Simulation summary

r²SCAN run on Zr2Ir3Ga (P63/mmc) finished: Drude plasma frequency = 3.45 eV, r.m.s. Fermi speed = 3.40 ×10⁵ m/s, resistivity–mean free path product (ρλ) = 15.2 ×10⁻¹⁶ Ω m², minimum plasma energy ħω_p = 3.20 eV, largest principal value of ωp = 3.90 eV, electrical resistivity times electron mean free path (ρ·λ) for transport along the best axis = 12.5 ×10⁻¹⁶ Ω m²